ordered In0.6Al0.4As (R3m), ε = +4.5% along [0001], all other strain components zero by GW (G0W0 from r²SCAN) → calculated band gap 0.59 eV
Hf3ZrC2N2 (P4mm) by HSE12s → calculated band gap 0.00 eV